Q: What does PBEsol give for F substituting for O in PuO2 [Fm-3m] (1 in 16)?
A: The lattice constant a is 5.341 Å, the mean distance from the doped site to its 4 nearest neighbours is 2.378 Å and the change in volume per atom is 1.492 %.